ordered Hg0.25Cd0.75O [Pmn2_1, #31] by DFT (r2SCAN) => bulk modulus 95 GPa
lithium tin chloride (LiSnCl3) [R3c, #161] by r2SCAN+rVV10 => bulk modulus 16 GPa
La2Pt6Si [P-3m1] by DFT (r2SCAN) => bulk modulus 158 GPa
nickel iridium germanide (Ni8Ir2Ge) [C2/m, #12] by DFT (r2SCAN) => bulk modulus 233 GPa
BaGa2B2O7 [Cmcm, #63] by DFT (r2SCAN) => bulk modulus 89 GPa
manganese aluminum oxide (MnAl31O48) [P1, #1] by DFT (r2SCAN) => bulk modulus 255 GPa
rubidium vanadium oxide (Rb5V3O10) [P4_12_12, #92] by r2SCAN+U => bulk modulus 31 GPa
ordered Mg0.5Cd0.5Po [R3m, #160] by r2SCAN+rVV10 => bulk modulus 35 GPa
ordered Hf0.75Ti0.25C [Pm-3m, #221] by DFT (r2SCAN) => bulk modulus 245 GPa
BiAs3 [R-3m] by DFT (r2SCAN) => bulk modulus 32 GPa
Nd(OH)2Br [P2_1/m, #11] by DFT (r2SCAN) => bulk modulus 56 GPa
mercury cadmium telluride (Hg2CdTe3) [Cc, #9] by r2SCAN+rVV10 => bulk modulus 43 GPa
hafnium manganese germanide (HfMnGe) [P-62m, #189] by DFT (r2SCAN) => bulk modulus 124 GPa
intermetallic HfNi15Sn4 [P4/mmm, #123] by DFT (r2SCAN) => bulk modulus 189 GPa
intermetallic Ba8Au5 [C2/m, #12] by DFT (r2SCAN) => bulk modulus 18 GPa
LiNi2Cu3 [R-3m] by r2SCAN+rVV10 => bulk modulus 149 GPa